DFT results

* interstitial Ir in amorphous HfO2, q = 0, average of the lowest-energy sites of the cells: DFT-r2SCAN (remark: this method missed its lab check; a learned potential made the glass) shortest Ir–X distance (X = any atom) 2.02 Å